An In atom (with a share of the trapped electrons; neighbours O at 2.19, 2.22, 2.25 and 2.42 Å; nearest metal In at 2.93 Å; 1.65 Å from the defect) at an O vacancy (charge 0; the missing O was bonded to 2 In and 1 Zn; nearest metals In at 1.6 Å, In at 1.7 Å, Zn at 2.2 Å, Ga at 3.2 Å and Zn at 3.3 Å) in low-density a-InGaZnO4 (ρ = 5.24 g/cm³) was studied in DFT (r2SCAN) (remark: not checked against measurements; a learned potential made the glass; with the core hole its sign may differ), where its initial-state chemical shift of the In 1s binding energy from its mean in the defect-free film equals 0.68 eV and its In 1s binding energy shift in the initial-state approximation, relative to the same atom without the defect equals 0.53 eV.

Within hybrid DFT (HSE06), V_O near the SiO2/Si(001) interface (0.2 Å into the Si from interface 2, at a site bonded to 2 Si, Fermi level at the VBM of Si, against O2 molecules) (remark: one site in one model; not checked against measurements) is found to have a formation energy of the defect with charge q = +2 of 6.10 eV, a formation energy of the defect with charge q = +1 of 5.95 eV and a formation energy of the defect with charge q = 0 of 4.83 eV.

Within r2SCAN+rVV10, the reaction H2(g) + CH3* → H* + CH4(g) (exchange with a surface group; the molecule's H atom bonds to the surface group's C atom, and the rest of the molecule stays on the surface) at a surface Ga atom on otherwise clean GaAs(110) (a neighbouring As bears H, 1.35 nm² cell) is found to have a zero-point energy correction to the activation energy from the adsorbed state of 0.01 eV, a ZPE correction to the transition state energy, referenced to the separated reactants of 0.06 eV, a ZPE contribution to the adsorption energy of the precursor state before reaction of 0.05 eV and a zero-point energy correction to the reaction energy from the separated reactants to the separated products of 0.15 eV.

the decomposition of surface-bound CH3C(C)N to surface-bound CH3CC and nitrogen adatom on Co(0001) was studied in RPBE//rev-vdW-DF2 (remark: not checked against measurements), where its energy of reaction with all species adsorbed separately equals -0.13 eV.

Within hybrid DFT (HSE06), barium aluminum germanide (BaAlGe) (P-6m2) (r2SCAN lattice parameters and atomic positions) (remark: the lattice has imaginary phonons at 295 K in one or more functionals) is found to have a G/A (ballistic) across (0001) of 0.222 ×10¹⁵ S/m², a G/A (ballistic) across (10-10) of 0.375 ×10¹⁵ S/m², a G/A (ballistic) across (11-20) of 0.370 ×10¹⁵ S/m² and a G/A (ballistic) across (10-11) of 0.336 ×10¹⁵ S/m².

The H–Cl complex (H_i–Cl_O) in m-ZrO2 (charge 0, at a 3-fold site of O, C1 symmetry, local vibrational mode: the 2nd highest of 3) was studied in PBEsol at r2SCAN's lattice, where its ω_harm (72-site cell, 1 k-point) equals 1088 cm^-1.

The reaction Zr(CF3COO)3* + F* + CF3COOH(g) → Zr(CF3COO)4* + HF(g) at a top Zr atom (originally bonded to 6 F) on β-ZrF4(100) (1.54 nm² cell) was studied in RPBE//r2SCAN+rVV10 (remark: not checked against measurements; a state may be metastable), where its reaction energy of ligand uptake equals 1.29 eV.

The reaction Zn (adatom) + Al (top layer) → Zn (top layer) + Al (adatom) (an adatom's exchange into the top layer) on clean AlAs (110) facet (surface cell area 1.36 nm²) was studied in rev-vdW-DF2//r2SCAN+rVV10 (remark: not checked against measurements), where its activation energy equals 1.52 eV and its reverse activation energy equals 0.73 eV.

Within rev-vdW-DF2//r2SCAN+rVV10, tricarbonyl(trimethylenemethane)ruthenium adsorbed on a full inhibitor layer of ethanol (bound by EtOH → C2H5O* + ½ H2; 6.7 per nm²) on clean (100) surface of TiN (1.78 nm² surface unit cell) (remark: not checked against measurements; its electronic state is in doubt) is found to have a non-dissociative adsorption energy (negative if bound) of -0.35 eV.

the nitrogen-on-oxygen substitutional defect in amorphous indium-gallium-zinc oxide (In:Ga:Zn molar ratio of 4:1:1) (O site coordinated by one Ga (1.98 Å), one Zn (2.05 Å) and two In (2.11, 2.21 Å) in the pristine host) was studied in hybrid DFT (HSE06) (remark: a learned potential made the glass; not checked against measurements, and a related check on crystals missed; a single hole may be bound too weakly; one site in one model; may include the glass's own relaxation), where its (0/−) thermodynamic transition level below the conduction band edge equals 1.00 eV and its (0/−) thermodynamic transition level above the valence band edge equals 1.29 eV.

Within RPA@PBEsol//r2SCAN+rVV10, HCl on the Ge(100)-(2×1):H surface, one H on every dimer atom (coverage 0.78 × 10¹⁴ cm⁻², molecular state) (remark: not checked against measurements) is found to have a ΔE_ads (negative means binding) of -0.14 eV.

gaseous Sc(SiH3)Cl2 (name: dichloro(silyl)scandium) was studied in ωB97M-V//ωB97X-D3(BJ) (remark: not checked against measurements; unsure, as CCSD(T) disagrees), where its adiabatic ionization energy (AIE) including structural rearrangement of the cation equals 7.81 eV.

the amorphous phase of Ta54Si36C10 (melt-and-quench method) was studied in r2SCAN on PBEsol geometries (remark: a learned potential made the glass), where its N(E_F) equals 0.43 states/(eV atom).

the gas-phase dissociative electron attachment e⁻ + Hf(iPr)(OMe)3 → Hf(iPr)(OMe)2 + OCH3⁻ was studied in B2GP-PLYP-D3(BJ)//ωB97X-D3(BJ) (remark: not checked against measurements), where its thermochemical threshold at 0 K equals 3.99 eV.

The reaction O-H* + Hf(MeCp)2Me2 → O-Hf(MeCp)2Me* + CH4 (Hf(MeCp)2Me2 = dimethylbis(methylcyclopentadienyl)hafnium) at a full inhibitor layer of bis(dimethylamino)dimethylsilane (bound by SiMe2(NMe2)2 + H* → SiC4H12N* + C2H7N; 2.1 per nm²), less one molecule per cell, on amorphous SiO2 with 4.1 OH per nm² (1.45 nm² cell, gas at 10 Pa) was studied in transition-state theory on rev-vdW-DF2//r2SCAN+rVV10 (remark: not checked against measurements; one patch of a glass that a learned potential made; the reference layer relaxed to a lower form; the slab has a lower form; with estimated vibrations), where its Arrhenius parameter E_a for the rate constant from the adsorbed state at 250 °C equals 0.87 eV, its log10 of the first-order rate constant for reaction of the adsorbed species, in s⁻¹, at 250 °C equals 3.5, its log10 of the reverse rate constant in s⁻¹ at 250 °C equals -8.3 and its log10 of the reaction probability at 250 °C equals -8.2.

a single gas-phase pair of neutral Ar and Sb atoms (lowest state found, E(AB) − E(A) − E(B)) was studied in scalar-relativistic ωB97M-V (remark: not checked against measurements), where its interaction energy at a separation of 0.6 Å equals 977.5 eV, its interaction energy at a separation of 0.7 Å equals 582.6 eV, its interaction energy at a separation of 0.8 Å equals 362.9 eV, its interaction energy at a separation of 0.9 Å equals 237.9 eV, its interaction energy at a separation of 1 Å equals 161.5 eV and its interaction energy at a separation of 1.1 Å equals 111.8 eV.

Within r2SCAN+rVV10, one Cr atom on a free-standing pristine TiS2 monolayer with the octahedral 1T structure (at the site where it adsorbs) (remark: the spin state depends on the k-mesh) is found to have a m_Hirshfeld(Cr) of 3.78 μ_B and a total magnetisation of 4.94 μ_B.

Ta substituting for Sc at the Σ5 (210)[001] symmetric tilt grain boundary in L12 Al3Sc (0.89 solute atoms per nm²) was studied in DFT (PBEsol) (remark: not checked against measurements), where its energy of segregation from the same kind of site in bulk Al3Sc to the most stable site (negative if bound) equals -0.14 eV.

Si2Cl6 on clean Mo(110) (coverage 0.89 × 10¹⁴ cm⁻², molecular state) was studied in r2SCAN+rVV10 (remark: at best metastable, as a reacted form is lower in r2SCAN+rVV10), where its sum of the net atomic Bader charges over the adsorbate equals -0.41 e and its adsorption-induced work function change equals -0.96 eV.

(In, Sb) co-doped anatase TiO2 (1 In_Ti + 1 Sb_Ti in 8 f.u.) (space group P1, fully optimized lattice, most stable atomic arrangement found) was studied in DD-PBE0 on r2SCAN+rVV10 geometries (remark: not checked against measurements), where its calculated band-gap energy equals 3.8 eV.

RuO2* → RuO* + O* on Ru(0001) precovered with 5.9 N/nm² (1.02 nm² surface supercell) was studied in harmonic transition-state theory on rev-vdW-DF2 (remark: this method missed its lab check on clean surfaces' barriers), where its log10(k_1/s⁻¹), forward step, T = 200 °C equals 8.2, its log10(k_1/s⁻¹), forward step, T = 300 °C equals 9.0, its log10(k_1/s⁻¹), forward step, T = 400 °C equals 9.5 and its log10 of the site-normalized backward rate constant in s⁻¹ at unit coverages, 300 °C equals 5.5.

The reaction Ca-O + H2O → Ca-OH + H-O of one molecule with one Ca-O bond in CaMgSi2O6 glass (for a single typical 2.27 Å bond, target Ca 6-fold coordinated by O, leaving O attached to 1 Si and 2 Ca at 117° and 135° to the bond) was studied in r2SCAN+rVV10 (remark: this method missed its lab check on reaction energies; a learned potential made the glass; other bonds change too; the search is unsure in glasses with a metal; the attacked bond doesn't fully break), where its Δ_rE relative to the infinitely separated molecule and glass, negative if exoergic equals 0.43 eV.

An O vacancy holding one H (charge 0; as H on metal; the missing O was bonded to 2 Ga and 1 Zn; nearest metals Ga at 1.8 Å, Ga at 2.0 Å, Zn at 2.4 Å, Ga at 3.1 Å and Ga at 3.1 Å) in a-Ga-Zn-O (cation ratio Ga:Zn = 5:1) was studied in DFT (r2SCAN) (remark: not checked against measurements; a learned potential made the glass; this form is never the stable one in HSE06), where its square root of the second central moment of the full EPR spectrum due to In, Ga and H hyperfine interactions equals 43.8 mT, its root-mean-square width of the entire electron spin resonance spectrum arising from indium, gallium and hydrogen hyperfine interactions (neglecting the nucleus that broadens it most) equals 21.1 mT and its fractional spin participation ratio in a supercell of approximately 170 atoms equals 0.046.

Within r2SCAN+rVV10, an O atom (in C5HF6O2, which has no bond to the surface; bonded to C; accepting an H bond from O; one of 2 alike) of reacted hexafluoroacetylacetone (enol) (split into C5HF6O2 (with no bond to the surface) and H (on N)) on amorphous Si2N2O with 1.7 NH2, 3.4 OH and 3.4 NH per nm² (0.85 nm⁻² coverage) (remark: one small patch, and a learned potential made the glass; the surface is metastable, as it has a lower form; other products may be lower) is found to have a length of the O–C bond of 1.24 angstrom, a H···acceptor distance of the hydrogen bond accepted from O of 1.96 angstrom and a height above the topmost non-hydrogen atom of the adsorbate-free surface of 0.2 angstrom.